1. Mg3CdO4 (P4/nmm): r²SCAN direction-averaged hole mass mh (harmonic mean) 0.660 mₑ
2. Cs5HBr4 (I4/m): GGA-PBEsol (remark: doubtful) direction-averaged hole mass mh (harmonic mean) 3.118 mₑ